DFT results

Crystal & System & Method & Remark & Isotropic average Tr(A)/3 of the ⁶⁹Ga hyperfine tensor [MHz] & Principal hyperfine parameter Aii(⁶⁹Ga), smallest by absolute value [MHz] & ⁶⁹Ga hyperfine coupling Ayy (intermediate-magnitude principal value) [MHz] & Largest-magnitude principal component of the gallium-69 hyperfine interaction [MHz] \\
\hline
amorphous gallium-zinc oxide (5:1 Ga:Zn) & Ga atom (neighbours O at 1.83, 1.86, 1.87 and 1.90 Å; nearest metal Ga at 2.97 Å; 4.62 Å from the defect) at an O vacancy holding one H (charge 0; as H on metal; the missing O was bonded to 3 Ga; nearest metals Ga at 1.7 Å, Ga at 1.8 Å, Ga at 2.0 Å, Ga at 3.2 Å and Ga at 3.5 Å) & LAK on r2SCAN geometries & not checked against measurements; a learned potential made the glass; the isotropic part lacks core polarization; this form is never the stable one in HSE06 & 114 & 110 & 111 & 122 \\
amorphous InGaZnO4 (cooled at 3 K/ps) & Ga atom (neighbours O at 1.82, 1.82 and 1.89 Å; nearest metal In at 2.81 Å; 1.9 Å from the defect) with the most spin in its sphere at an O vacancy holding one H (charge 0; as H on metal; the missing O was bonded to 2 In, 1 Ga and 1 Zn; nearest metals Zn at 1.9 Å, Ga at 1.9 Å, In at 2.0 Å, In at 2.4 Å and Zn at 3.2 Å) & HSE06 on r2SCAN geometries & not checked against measurements; a learned potential made the glass; it may ionize in a larger cell; this method's Ga and In couplings were 30 to 70% too small in two measured radicals; the isotropic part lacks core polarization; this form is never the stable one in HSE06 & 1251 & 1187 & 1189 & 1377 \\